r2SCAN+rVV10 predicts that hexagonal Nb3SbTe3 (P6_3/m) has a density of 7.25 g/cm³, an energy above competing phases of 8 meV/atom, a cohesive energy of 4.88 eV/atom and a states at Fermi level of 0.32 per eV per atom.